ScRh2Si (Cmcm) was studied in DFT-r2SCAN, where its mean Bader basin volume (Sc) equals 9.9 Å³, its mean Bader basin volume (Rh) equals 18.9 Å³ and its mean Bader basin volume (Si) equals 11.8 Å³.
CaLaMgAl2Si3O12(OH) (P2_1/m, no. 11) was studied in DFT-r2SCAN, where its mean Bader charge (Ca) equals 1.65 e, its mean Bader charge (La) equals 2.26 e, its mean Bader charge (Mg) equals 1.77 e, its mean Bader charge (Al) equals 2.60 e, its mean Bader charge (H) equals 0.63 e and its mean Bader charge (Si) equals 3.32 e.
Within r2SCAN+rVV10 shifted to the HSE06 gap, C18H16N2S2 (P2_1/c, no. 14) is found to have a refractive index at 589 nm (at 44° from c) of 1.68, a refractive index at 589 nm (along b) of 1.98 and a refractive index at 589 nm (at 41° from a) of 2.12.
Ba4MgGe2N6 (Fddd) was studied in DFT-r2SCAN, where its mean Bader charge (Ba) equals 1.42 e, its mean Bader charge (Mg) equals 1.66 e, its mean Bader charge (Ge) equals 1.82 e and its mean Bader charge (N) equals -1.83 e.
Within DFT-r2SCAN, V2CrIr2CuAl2 (P-4m2, no. 115) is found to have a mean Bader charge (V) of 1.10 e, a mean Bader charge (Cr) of 0.19 e, a mean Bader charge (Ir) of -2.92 e, a mean Bader charge (Cu) of -0.48 e and a mean Bader charge (Al) of 1.97 e.
Ca2Sc4As3O2 (I4/mmm, no. 139) was studied in DFT-r2SCAN, where its interband ε2 (0.5 eV) equals 11, its interband ε2 (0.75 eV) equals 16, its interband ε2 (1 eV) equals 6.8, its interband ε2 (1.25 eV) equals 9.7, its interband ε2 (1.5 eV) equals 11 and its interband ε2 (2 eV) equals 3.4.
Cs2CaEuSb2 (P-4m2, no. 115) was studied in DFT-HSE06, where its calculated band gap equals 2.01 eV.
Within DFT-r2SCAN, La2WO6 (P2/c, no. 13) is found to have a bulk modulus of 132 GPa.